{"formula": "Li3VF6", "sg": "C2/c", "xc": "DFT-PBEsol", "largest local spin magnetic moment μ_spin [μB]": 1.597}
{"formula": "cubic Al1 Cl6 Fr2 Na1", "sg": "Fm-3m", "case": "sodium-site calcium, 1-in-4 replacement", "xc": "r2SCAN+rVV10", "calculated widest DOS gap near the Fermi level EF [eV]": 4.595, "calculated E_LUMO − E_HOMO [eV]": 0.000}
{"formula": "rhombohedral Ge12 Si1 Sn1", "sg": "R3m", "case": "neutral tin-on-germanium antisite defect (site 1 of 12), 42-site supercell", "xc": "DFT-HSE06", "calculated E_LUMO − E_HOMO [eV]": 0.035}
{"formula": "rhombohedral cadmium(II) chloride", "sg": "R-3m", "case": "isolated sheet, 3 layers thick", "xc": "DFT-r2SCAN", "E_vac − E_CBM [eV]": 3.98}
{"formula": "KScSe2", "sg": "R-3m", "xc": "HISS", "calculated band gap [eV]": 2.76}
{"formula": "tetragonal C2 Hf4 N3 Nb1", "sg": "I4mm", "case": "neutral missing carbon atom (next to 2 Hf and 4 Nb), 50-site supercell", "xc": "MS-B86bl", "electronic DOS in a window of about ±0.4 eV centered on the Fermi energy [states/eV per atom]": 0.293}
{"formula": "SnTiO3", "case": "sheet", "xc": "TM", "E_vac − E_CBM [eV]": 3.18}
{"formula": "orthorhombic Ni1 Sc6 Zn5(010) slab", "sg": "Cmmm", "case": "thickness t = 13.9 Å", "xc": "DFT-r2SCAN", "average nearest-neighbor distance ⟨dNN⟩ [Å]": 2.744, "film thickness measured between the outermost atomic centers [Å]": 11.69, "shortest interatomic distance [Å]": 2.573}
{"formula": "orthorhombic Cu1 Sc3(010) slab", "sg": "Immm", "case": "thickness t = 7.1 Å", "xc": "r2SCAN+D3(BJ)", "electronic DOS in a window of about ±0.2 eV centered on the Fermi energy [states/eV per atom]": 1.663}
{"formula": "tetragonal Cu2 Mn1 Ni1(100) slab", "sg": "I4/mmm", "case": "thickness t = 7.0 Å", "xc": "HSE12s", "electronic DOS in a window of about ±0.2 eV centered on the Fermi energy [states/eV per atom]": 0.321, "spin polarization around the Fermi energy [%]": -13.18, "largest local spin magnetic moment μ_spin [μB]": 4.410}
{"formula": "monoclinic Ag5 Pd4", "sg": "C2/m", "case": "palladium-site copper (next to 8 Ag and 4 Pd), 1-in-16 replacement", "xc": "BLYP", "electronic DOS in a window of about ±0.4 eV centered on the Fermi energy [states/eV per atom]": 0.381}
{"formula": "hexagonal Ag1 Au8 Pd1 Sr2", "sg": "P-6m2", "xc": "DFT-r2SCAN", "remark": "doubtful", "electronic DOS in a window of about ±0.4 eV centered on the Fermi energy [states/eV per atom]": 0.299}
{"formula": "monoclinic Ag1 In1 Mg1 Se3(010) slab", "sg": "Cm", "case": "thickness t = 6.4 Å", "xc": "TASK", "E_vac − E_CBM [eV]": 3.42}
{"formula": "trigonal Ga5 In3 S3 Se5", "sg": "P3m1", "case": "selenium-site arsenic (site 5 of 5), 1-in-15 replacement", "xc": "r2SCAN+D3(BJ)", "length of lattice vector a [Å]": 3.785, "c lattice constant [Å]": 32.31, "average distance from the impurity site to the 3 nearest atoms [Å]": 2.604, "relative variation of the volume per atom [%]": -0.490}
{"formula": "rhombohedral Hf3 N8 Zr5", "sg": "R-3m", "case": "zirconium-site bismuth (site 3 of 3), 1-in-10 replacement", "xc": "SOGGA", "electronic DOS in a window of about ±0.4 eV centered on the Fermi energy [states/eV per atom]": 0.324}
{"formula": "monoclinic P5 Sb1(001) slab", "sg": "P2_1/m", "case": "thickness t = 10.8 Å", "xc": "PBEsol+D3(BJ)", "VBM depth below vacuum [eV]": 4.66}
{"formula": "trigonal B1 N2 Sc1", "sg": "P3m1", "xc": "DFT-PBEsol", "mean electronic dielectric constant ε∞": 7.803, "directionally averaged long-wavelength refractive index": 2.793}
{"formula": "tetragonal Pd1 Tl2(101) slab", "sg": "I4/mcm", "case": "thickness t = 6.5 Å", "xc": "SG4", "electronic DOS in a window of about ±0.2 eV centered on the Fermi energy [states/eV per atom]": 0.532}
{"formula": "cubic Pd13 Te3", "sg": "Fd-3m", "case": "palladium-site indium (next to 10 Pd and 4 Te), 1-in-26 replacement", "xc": "DFT-r2SCAN", "electronic DOS in a window of about ±0.4 eV centered on the Fermi energy [states/eV per atom]": 0.553}
{"formula": "CaBi2O4", "sg": "C2/m", "case": "(001) surface, 18.3 Å film", "xc": "vdW-DF3-opt2", "VBM depth below vacuum [eV]": 5.83}
{"formula": "Mg3Y3RhCuZn", "sg": "P3", "case": "neutral Rh-on-Mg antisite, 27-atom cell", "xc": "DFT-PBEsol", "electronic DOS in a window of about ±0.4 eV centered on the Fermi energy [states/eV per atom]": 0.743}
{"formula": "tetragonal Ag1 Au1 H6 Rb2(100) slab", "sg": "I4/mmm", "case": "thickness t = 8.7 Å", "xc": "DFT-r2SCAN", "E_vac − E_CBM [eV]": 2.06}
{"formula": "B1 Se2 Ta2", "case": "selenium-site tellurium in a sheet, 1-in-14 replacement", "xc": "DFT-PBEsol", "remark": "doubtful", "work function φ [eV]": 5.15}
{"formula": "hexagonal Al3 Ga2 Sn1 Sr5", "sg": "P-6m2", "case": "neutral missing aluminum atom, 33-site supercell", "xc": "r2SCAN+SOC", "electronic DOS in a window of about ±0.4 eV centered on the Fermi energy [states/eV per atom]": 0.322}